According to harmonic transition-state theory on RPBE//rev-vdW-DF2, Ru(CH₂)(a) → Ru(a) + CH₂(a) on the (0001) face of ruthenium has a log10 of the forward rate constant in s⁻¹ (200 °C) of 10.0, a log10 of the forward rate constant in s⁻¹ (300 °C) of 10.5, a log10 of the forward rate constant in s⁻¹ (400 °C) of 10.8 and a log10 of the backward rate constant in s⁻¹ (300 °C, per site at unit coverages) of 9.5. According to harmonic transition-state theory on optB88-vdW//rev-vdW-DF2, the reaction MoOCl* → MoCl* + O* on Mo(321) (remark: the same calculation in rev-vdW-DF2 missed its lab check on barriers) has a log10 of the forward rate constant in s⁻¹ (200 °C) of 6.3, a log10 of the forward rate constant in s⁻¹ (300 °C) of 7.5, a log10 of the forward rate constant in s⁻¹ (400 °C) of 8.3 and a log10 of the backward rate constant in s⁻¹ (300 °C, per site at unit coverages) of 6.4. At the harmonic transition-state theory on RPBE//rev-vdW-DF2 level, the reaction Rh(chd)* → Rh(cyclo[CH2CHCHCHCHCH])* + H* on Rh(211) (chd: 1,3-cyclohexadiene) shows a log10 of the forward rate constant in s⁻¹ (200 °C) of 9.6, a log10 of the forward rate constant in s⁻¹ (300 °C) of 10.2, a log10 of the forward rate constant in s⁻¹ (400 °C) of 10.6 and a log10 of the backward rate constant in s⁻¹ (300 °C, per site at unit coverages) of 6.8.